## pristine (101) facet of anatase TiO2, surface Ti atom (bonded to 4 O, and to F of the adsorbate; 0.8 Å below the adsorbate-free surface's top heavy atom) beside reacted MoF6 (split into F5Mo (on O and Ti) and F (on Ti)), adsorbed at a surface density of 0.86 × 10¹⁴ per cm²
HSE06 ΔSCF on r²SCAN+rVV10 geometries results
remark: its lab check passed, but had no case like this; its calibration, in a metal, may not carry over; other products may be lower; less sure, as electrons probably drifted into a level that the hole pulls down; less sure for a transition metal in a compound
Ti 2p3/2 binding energy (referenced to the vacuum level of the adsorbate-free surface, calibrated to one measured line): 463.83 eV

## bare C54-TiSi2(001), surface Ti atom (bonded to 7 Si, and to N of the adsorbate; level with the adsorbate-free surface's top heavy atom) beside intact adsorbed NH2, coverage 0.64 per nm²
RPBE ΔSCF on r²SCAN+rVV10 geometries results
remark: its lab check passed, but had no case like this; the thin slab distorts; the surface is metastable, as it has a lower form; its calibration, in a metal, may not carry over
titanium 2p3/2 electron binding energy below the Fermi level after calibration against a single experimental peak: 453.95 eV

## amorphous ZrO2 layer between (001)-oriented TiN electrodes, Ti atom (bonded to 6 N at 2.09 to 2.13 Å; 4.2 Å into the electrode from the electrode's outer plane) in a stack
LAK ΔSCF on r²SCAN geometries results
remark: atoms' shifts narrowly missed their lab check; one small model of the interface; the stack has a lower, rebuilt form
Ti 2p3/2 CEBE (zero at EF, scale calibrated to one measured line): 455.01 eV
Ti 2p binding energy shift relative to the average peak position in the electrode interior: 0.02 eV

## monoclinic HfO2(001) between TiN(111) electrodes, Ti atom (bonded to 1 O at 2.00 Å and 3 N at 2.01 to 2.09 Å; in the electrode's outer plane) in a stack
PBEsol ΔSCF on r²SCAN geometries results
remark: atoms' shifts narrowly missed their lab check; one small model of the interface
Ti 2p3/2 CEBE (zero at EF, scale calibrated to one measured line): 454.96 eV
Ti 2p binding energy shift relative to the average peak position in the electrode interior: -0.68 eV
ΔEB(Ti 2p, initial state) relative to the electrode interior mean: -0.68 eV
final-state effect on the titanium 2p binding energy relative to the average inside the electrode: 0.00 eV

## TiN(111) with a mixed O/OH termination (O:OH = 2:1) filling all sites of the next N layer, surface Ti atom (bonded to 3 O, and to N of the adsorbate; 0.6 Å above the adsorbate-free surface's top heavy atom) beside adsorbed atomic N, adsorbed at a surface density of 1.08 × 10¹⁴ per cm²
PBEsol ΔSCF on r²SCAN+rVV10 geometries results
remark: its lab check passed, but had no case like this; an idealized termination; its calibration, in a metal, may not carry over; a bond of the surface opens
titanium 2p3/2 electron binding energy below the Fermi level after calibration against a single experimental peak: 455.67 eV

## bare non-crystalline InGaZnO4, Ti atom (bonded to 4 Cl, and to 2 O of the surface) of intact adsorbed TiCl4, adsorbed at a surface density of 0.86 × 10¹⁴ per cm²
PBEsol ΔSCF on r²SCAN+rVV10 geometries results
remark: its lab check passed, but had no case like this; one small patch, and a learned potential made the glass; its calibration, in a metal, may not carry over; less sure, as electrons probably drifted into a level that the hole pulls down; less sure for a transition metal in a compound
Ti 2p3/2 binding energy (referenced to the vacuum level of the adsorbate-free surface, calibrated to one measured line): 463.56 eV

## clean Si(100)-p(2×2) surface with asymmetric dimers, Ti atom (bonded to 4 N, and to 2 Si of the surface) of intact adsorbed Ti(NMe2)4, adsorbed at a surface density of 0.85 × 10¹⁴ per cm²
r²SCAN ΔSCF on r²SCAN+rVV10 geometries results
remark: its lab check passed, but had no case like this; partly dissociated, with a bond stretched by over 18%; its calibration, in a metal, may not carry over; less sure, as electrons probably drifted into a level that the hole pulls down; less sure for a transition metal in a compound
Ti 2p3/2 binding energy (referenced to the vacuum level of the adsorbate-free surface, calibrated to one measured line): 460.69 eV

## orthorhombic-phase Hf0.5Zr0.5O2 with TiN(111) top and bottom electrodes and 5.6 O atoms added per nm², Ti atom (bonded to 3 N at 2.06 to 2.14 Å, 1 C at 2.08 Å and 2 O at 2.14 to 2.23 Å; bonded to the added C; in the electrode's outer plane that the polarization points towards) at interstitial C (1.4 Å outside the electrode's outer plane that the polarization points towards) in a stack
PBEsol ΔSCF on r²SCAN geometries results
remark: atoms' shifts narrowly missed their lab check; one small model of the interface; the oxide has a head-to-head domain wall; includes a wider rearrangement of the stack
Ti 2p3/2 CEBE (zero at EF, scale calibrated to one measured line): 455.26 eV
Ti 2p CLS vs. the average BE in the defect-free electrode interior: -0.34 eV
Ti 2p binding energy shift due to initial-state effects, relative to the line averaged over the electrode interior before the defect is introduced: -0.32 eV
Ti 2p CLS, final-state part (ref. electrode interior mean, no defect): -0.02 eV